DFT results

| Crystal | Space group | Case | Method | Result |
|---|---|---|---|---|
| tetragonal LuCu2InTe4 | I-4 | temperature: 600, bands: hse06, carriers: holes, doping: 19 | r²SCAN's bands fitted to HSE06's (with spin-orbit coupling) | band gap of the bands used, in HSE06 with spin-orbit coupling 1.49 eV |
| cubic Mn4Fe | P2_13 | - | r²SCAN | largest atomic moment 3.68 μB; magnetisation 0.00 T; size of the spin polarisation at Fermi level 0.00 % |